Calculated properties

## CHOH on Rh(211) in the presence of preadsorbed EtCp (1.7 ligands/nm²), in-plane cell area 1.78 nm²
optB88-vdW//rev-vdW-DF2 results
remark: the same calculation in rev-vdW-DF2 missed its lab check on clean surfaces
formation energy taking CH<sub>4</sub>(g), H<sub>2</sub>O(g) and H<sub>2</sub>(g) as reference states: 0.67 eV

## SiO<sub>2</sub>(101) (α-cristobalite, 4.9 single silanols/nm²), reaction O-SiCl3* + H2 → O-SiHCl2* + HCl (co-reactant's ligand exchange; following O-H* + SiCl4 → O-SiCl3* + HCl; the grafted Si is bonded to one O of the surface), in-plane supercell area of 1.63 nm²
HSE06-D3(BJ)//r²SCAN+rVV10 results
calculated thin-slab band gap including surface states before the reaction: 7.70 eV
position of the slab's highest filled level on the vacuum scale prior to the reaction step: -9.14 eV
vacuum-referenced LUMO level of the slab prior to the reaction: -1.44 eV
calculated energy gap of the thin slab including surface states at the reaction's saddle point: 6.15 eV
calculated post-reaction bandgap of the thin slab with surface states included and any volatile product desorbed: 7.65 eV
E<sub>HOMO</sub> (slab, vs. vacuum, after reaction, any gas product removed): -8.94 eV